DFT results

O vacancy near the SiO2/Si(001) interface (model 2), z = 2.5 Å into a-SiO2 (z = 0 at interface 1), bonding neighbors: 2 Si | HISS (remark: one site in one model; one charge is only metastable; the same calculation in HSE06 missed its lab check) | Fermi energy relative to the Si VBM at which charge states +2 and +1 are equally stable: -0.29 eV | Fermi energy relative to the Si VBM at which charge states +2 and 0 are equally stable: -1.08 eV | Fermi energy relative to the Si VBM at which charge states +1 and 0 are equally stable: -1.87 eV
O vacancy near the interfaces of HfO2 over SiO2 on Si(001), interface 2: first SiO2/HfO2 interface, depth in amorphous HfO2: 2.7 Å, nearest neighbors of site: 3 Hf | HISS (remark: one site in one model; a lower structure may be missing; the same calculation in HSE06 missed its lab check) | Fermi energy relative to the Si VBM at which charge states +2 and +1 are equally stable: 0.85 eV
interstitial H near the interface of Si4O5N2 on Si(001), 2.5 Å into the Si from interface 2, bonded to 2 Si at charge +1, bonded to 1 Si at charge -1 | r2SCAN (remark: one site in one model; a metastable level in HSE06; its depth differs with its charge; the same calculation in HSE06 missed its lab check) | Fermi energy relative to the Si VBM at which charge states +1 and 0 are equally stable: 0.48 eV | Fermi energy relative to the Si VBM at which charge states 0 and -1 are equally stable: 0.40 eV
interstitial H near the interface of Si3N4 on Si(001), 1.0 Å into the Si from interface 1, bonded to 1 N at charge +1, bonded to 1 Si at charge -1 | HSE06 (remark: one site in one model; one charge is only metastable; this method missed its lab check) | Fermi energy relative to the Si VBM at which charge states +1 and 0 are equally stable: 1.17 eV | Ec − E(+1/0), Si: -0.04 eV | Et − Ev (+1/0), a-Si3N4: 2.68 eV | EC − Et (+1/0, a-Si3N4): 1.76 eV
oxygen vacancy near the HfO2/Si(001) interface, 4.2 Å deep in a-HfO2 on the lower Si(001) face, interface 2, 3 Hf neighbours | HSE06 (remark: one site in one model; one charge is only metastable; the defect moves or rebonds away from this site; not converged with the cell's size; a lower structure may be missing; this method missed its lab check) | Fermi energy relative to the Si VBM at which charge states +2 and +1 are equally stable: 2.25 eV | Ec − E(+2/+1), Si: -1.12 eV | Et − Ev (+2/+1), a-HfO2: 4.98 eV | EC − Et (+2/+1, a-HfO2): 0.58 eV | Fermi energy relative to the Si VBM at which charge states +2 and 0 are equally stable: 1.60 eV | Ec − E(+2/0), Si: -0.47 eV